First-principles data

## tungsten disilicide (I4/mmm), freestanding 0.82-nm-diameter nanowire oriented along the [110] direction, 18 atoms per unit cell, composition W6Si12
RPBE on rescaled r2SCAN geometries results
remark: not checked against measurements; partly reconstructed from the ideal cut
energy per atom relative to the bulk crystal at 0 K: 0.770 eV per atom
energy relative to bulk, normalised to the nominal surface area (T = 0 K): 1.85 J/m²

## molybdenum (Im-3m), isolated 0.95 nm thick (100) slab, 6 monolayers
DFT (r2SCAN) results
remark: not checked against measurements
energy per atom relative to the bulk crystal at 0 K: 0.715 eV per atom
energy relative to bulk, normalised to the nominal surface area (T = 0 K): 3.45 J/m²

## gold (Fm-3m), isolated 0.62 nm thick (100) slab, 3 monolayers
RPBE on rescaled r2SCAN geometries results
remark: not checked against measurements
energy per atom relative to the bulk crystal at 0 K: 0.248 eV per atom
energy relative to bulk, normalised to the nominal surface area (T = 0 K): 0.68 J/m²

## molybdenum disilicide (I4/mmm), freestanding 0.46-nm-diameter nanowire oriented along the [100] direction, 4 atoms per unit cell, composition Mo2Si2
PBEsol on rescaled r2SCAN geometries results
remark: not checked against measurements
per-atom excess energy E_exc vs. bulk (0 K, extra atoms vs. Mo metal): 1.937 eV per atom
nominal-area surface energy γ (0 K, excess atoms at the chemical potential of bulk Mo metal): 2.69 J/m²

## tantalum mononitride (P-6m2), freestanding 0.44-nm-diameter nanowire oriented along the [0001] direction, 4 atoms per unit cell, composition Ta2N2
PBEsol on rescaled r2SCAN geometries results
remark: not checked against measurements
energy per atom relative to the bulk crystal at 0 K: 2.316 eV per atom
energy relative to bulk, normalised to the nominal surface area (T = 0 K): 3.79 J/m²

## NiSi2 (Fm-3m), free-standing 1.26 nm thick (100) film, 9 atomic layers, both faces Si-terminated
DFT (r2SCAN) results
remark: not checked against measurements
energy per atom relative to the bulk crystal at 0 K (excess atoms referenced to diamond-structure Si): 0.213 eV per atom
excess energy per unit nominal surface area at 0 K with diamond-structure silicon as the reference for surplus atoms: 1.65 J/m²

## Ag (Fm-3m), free-standing 1.55 nm diameter [100] nanowire, 45 atoms per repeat
RPBE on rescaled r2SCAN geometries results
remark: not checked against measurements
energy per atom relative to the bulk crystal at 0 K: 0.198 eV per atom
energy relative to bulk, normalised to the nominal surface area (T = 0 K): 0.68 J/m²

## scandium trialuminide (Pm-3m), freestanding 0.92-nm-diameter nanowire oriented along the [100] direction, 16 atoms per unit cell, composition Al12Sc4
DFT (r2SCAN) results
remark: not checked against measurements
energy per atom relative to the bulk crystal at 0 K: 0.805 eV per atom
energy relative to bulk, normalised to the nominal surface area (T = 0 K): 1.74 J/m²